Simulation summary

Within r2SCAN+rVV10, In7ZnPd6Rh2 (No. 123) is found to have a calculated density of 10.76 g/cc, a signed distance to the hull of all other phases (positive above) of 13 meV/atom, a cohesive energy per atom of 4.22 eV/atom and a DOS at E_F of 0.38 per eV per atom.

Nb3AlCu11GdO16 (No. 1) was studied in r2SCAN meta-GGA, where its calculated density equals 5.86 g/cc, its signed distance to the hull of all other phases (positive above) equals 218 meV/atom and its cohesive energy per atom equals 5.17 eV/atom.

Mo3Dy2O12 (No. 113) was studied in r2SCAN meta-GGA, where its calculated density equals 4.68 g/cc and its signed distance to the hull of all other phases (positive above) equals 10 meV/atom.

AlBe7Pd8 (No. 221) (no spin) was studied in r2SCAN meta-GGA, where its calculated density equals 8.45 g/cc, its cohesive energy per atom equals 4.53 eV/atom and its DOS at E_F equals 0.443 per eV per atom.

Pt5HfSi (No. 123) was studied in r2SCAN meta-GGA, where its calculated density equals 17.75 g/cc, its signed distance to the hull of all other phases (positive above) equals -28 meV/atom, its cohesive energy per atom equals 6.67 eV/atom and its DOS at E_F equals 0.15 per eV per atom.

Experimentally, ZnS (hexagonal, P63mc) has a density of 4.09 g/cm³. Within rev-vdW-DF2, zinc sulphide (ZnS) (No. 63) is found to have a calculated density of 3.57 g/cc and a signed distance to the hull of all other phases (positive above) of 288 meV/atom.

Within r2SCAN+rVV10, Sn2RbCsI4Br2 (No. 4) is found to have a calculated density of 4.43 g/cc and a signed distance to the hull of all other phases (positive above) of 20 meV/atom.

Ta2Co3Be (P63/mmc) was studied in r2SCAN meta-GGA, where its calculated density equals 12.57 g/cc, its signed distance to the hull of all other phases (positive above) equals 77 meV/atom, its cohesive energy per atom equals 5.82 eV/atom and its DOS at E_F equals 0.94 per eV per atom.

Within r2SCAN meta-GGA, ThGeO (No. 63) is found to have a calculated density of 9.59 g/cc, a cohesive energy per atom of 6.66 eV/atom and a DOS at E_F of 0.165 per eV per atom.

Within r2SCAN meta-GGA, GaFe2Mn3Ge2 (No. 63) is found to have a calculated density of 7.47 g/cc, a cohesive energy per atom of 3.87 eV/atom and a DOS at E_F of 0.411 per eV per atom.

Mo4Zn3Al8Si (P4/mmm) was studied in r2SCAN meta-GGA, where its calculated density equals 5.86 g/cc, its signed distance to the hull of all other phases (positive above) equals 65 meV/atom, its cohesive energy per atom equals 4.03 eV/atom and its DOS at E_F equals 0.15 per eV per atom.

MoTi2Te2S4 (No. 166) was studied in r2SCAN+rVV10, where its calculated density equals 4.97 g/cc, its signed distance to the hull of all other phases (positive above) equals 38 meV/atom and its DOS at E_F equals 0.12 per eV per atom.

Ir2Sc2La3SrO12 (No. 1) was studied in r2SCAN meta-GGA, where its calculated density equals 7.56 g/cc, its signed distance to the hull of all other phases (positive above) equals 13 meV/atom, its cohesive energy per atom equals 6.45 eV/atom and its DOS at E_F equals 0.25 per eV per atom.

Within r2SCAN meta-GGA, Hg5Pd4Sb (No. 65) is found to have a calculated density of 13.53 g/cc, a signed distance to the hull of all other phases (positive above) of 110 meV/atom, a cohesive energy per atom of 2.27 eV/atom and a DOS at E_F of 0.36 per eV per atom.

Within r2SCAN meta-GGA, CuAc2LiO2Se2 (No. 115) is found to have a calculated density of 7.49 g/cc, a signed distance to the hull of all other phases (positive above) of -8 meV/atom and a cohesive energy per atom of 5.36 eV/atom.

Nb4Ta4Ge3C6 (No. 187) was studied in r2SCAN meta-GGA, where its calculated density equals 10.28 g/cc, its cohesive energy per atom equals 7.31 eV/atom and its DOS at E_F equals 0.42 per eV per atom.